{"compound": "ferroelectric lithium tantalate", "space_group": "R3c", "system": "Gd replacing Li", "method": "HSE06 + a hydrogenic model with r2SCAN's band mass", "remark": "the host's gap is unsure; 4f levels left out", "(+/2+) charge transition level above the VBM [eV]": 5.42, "(+/2+) charge transition level below the CBM [eV]": 0.06}
{"compound": "additional iridium atom in the amorphous SiO2 matrix", "system": "ensemble mean over amorphous models, lowest-energy site in each", "method": "r2SCAN", "remark": "not checked against measurements; a learned potential made the glass; inside a band", "(2+/3+) charge transition level above the VBM [eV]": -0.60}
{"compound": "m-zirconia", "system": "Si replacing Zr, N↑ − N↓ equivalent to 1 μB at q = -1 and 0 μB at q = -2", "method": "DD-r2SCAN", "(2-/-) charge transition level above the VBM [eV]": 5.46, "(2-/-) charge transition level below the CBM [eV]": 0.55}
{"compound": "zinc-blende GeSi", "space_group": "F-43m", "system": "Ag on Si's site", "method": "HSE06", "remark": "less sure for a partly filled d or f shell; a charge may not be stable", "(2-/-) charge transition level above the VBM [eV]": 0.95, "(2-/-) charge transition level below the CBM [eV]": 0.14}
{"compound": "wurtzite aluminum nitride", "space_group": "P6_3mc", "system": "Li-C pair (Li_Al–C_N), minimum-energy configuration at every charge state", "method": "HSE06", "remark": "the pair may not be bound; not checked against measurements", "(3-/2-) charge transition level above the VBM [eV]": 4.06, "pressure coefficient of the (-2/-3) charge transition level with respect to the valence band edge [meV/GPa]": 13, "shift per unit pressure of the (-2/-3) trap depth measured from the conduction band edge, E_C − E_T [meV/GPa]": 30}
{"compound": "2H-tungsten diselenide", "space_group": "P6_3/mmc", "system": "Sn replacing Se", "method": "G₀W₀@r2SCAN + r2SCAN+rVV10 relaxation energies", "remark": "not converged with the cell's size; not checked against measurements", "(2-/-) charge transition level above the VBM [eV]": 1.12}
{"compound": "beta-silicon nitride", "space_group": "P6_3/m", "system": "antisite N on the Si sublattice, N↑ − N↓ equivalent to 0 μB at q = -1 and 1 μB at q = -2", "method": "r2SCAN", "remark": "this method missed its lab check", "(2-/-) charge transition level above the VBM [eV]": 2.40, "(2-/-) charge transition level below the CBM [eV]": 2.59}
{"compound": "diamond (carbon)", "system": "N substitutional, minimum-energy configuration at every charge state", "method": "r2SCAN", "(-/0) charge transition level above the VBM [eV]": 4.05, "pressure coefficient of the (0/-1) charge transition level with respect to the valence band edge [meV/GPa]": 5, "shift per unit pressure of the (0/-1) trap depth measured from the conduction band edge, E_C − E_T [meV/GPa]": 0}